First-principles data

Calculations on wurtzite ZnO with Na on 25% of the cation sites and B on 25% of the cation sites (stress-free, one quasi-random Zn24Na12B12O48 cell, single domain) with DFT-LDA (remark: the same calculation in r2SCAN+rVV10 missed its lab check) yield an effective d33,f of a film clamped by its substrate, along c of 8.21 pm/V.

Calculations on wurtzite ZnO with Na on 16.7% of the cation sites and Y on 16.7% of the cation sites (stress-free, one quasi-random Zn32Na8Y8O48 cell, single domain) with HSE06 hybrid DFT (remark: the same calculation in r2SCAN+rVV10 missed its lab check; functionals disagree widely) yield an effective d33,f of a film clamped by its substrate, along c of 21.32 pm/V.

Calculations on the polar Pca2₁ phase of Hf₀.₅Zr₀.₅O₂ with 12.5 cat.% La and 6.25 cat.% Mo (zero stress, single Hf₁₃Zr₁₃La₄Mo₂O₆₄ SQS, single domain, axis 1 ∥ long axis, axis 3 ∥ P (fluorite reference)) with HSE06 hybrid DFT (remark: not checked against measurements; the polar phase is strongly distorted) yield an effective d33,f of a film clamped by its substrate, along c of -10.15 pm/V.

Calculations on polar orthorhombic (Pca21) Hf0.5Zr0.5O2 with N on 3.12% of the anion sites and compensating vacancies on 1.56% of the O sites ((001) film at -2% biaxial strain, one quasi-random Hf16Zr16O61N2 cell, single domain, axis 1 the long one and 3 along the polarization as counted from fluorite) with r2SCAN meta-GGA (remark: not checked against measurements; functionals disagree widely) yield an effective piezoelectric coefficient d33,f of a clamped film along the film normal of -0.89 pm/V.